Calculated properties

GaS, ultrathin sheet by GGA-PBEsol -> E_vac − E_CBM 3.65 eV